Crystal	Case	Method	Remark	Result
tetragonal (P42/nmc) HfO2 with Y on 6.25% of the cation sites, Si on 3.12% of the cation sites and compensating vacancies on 1.56% of the O sites	stress-free, one quasi-random Hf29Y2SiO63 cell	r²SCAN+rVV10	-	mean BEC of Y 3.97 e; mean BEC of Hf 5.22 e; mean BEC of Si 3.74 e; mean BEC of O -2.59 e
hexagonal germania	substitutional B on the Ge site, charge +1, spin 1, about C1 symmetry	HSE06	a lower, rearranged state exists	net spin magnetization summed over all B sites -0.04 electrons; net spin magnetization summed over all Ge sites -0.02 electrons; net spin magnetization summed over all O sites 2.06 electrons
clean Si(001)-2×1, strained by −3.0% in its plane	reaction P (second layer) + Si (top layer) → P (top layer) + Si (second layer) (direct exchange between the top two layers; the two bonded atoms swap places directly, with no adatom or vacancy to help), 2.22 nm² cell	HSE06-D3(BJ)//r²SCAN+rVV10	not checked against measurements	E_act 1.48 eV; activation energy of the reverse reaction 2.13 eV
*CH3CH2CHC → *CH3CHCHC + *H over W(110)	-	harmonic transition-state theory on rev-vdW-DF2	this method missed its lab check on barriers	log₁₀ of the forward rate constant k_f (s⁻¹) at 200 °C 10.6; log₁₀ of the forward rate constant k_f (s⁻¹) at 300 °C 11.0; log₁₀ of the forward rate constant k_f (s⁻¹) at 400 °C 11.4; log10 of the site-normalized backward rate constant in s⁻¹ at unit coverages, 300 °C 5.5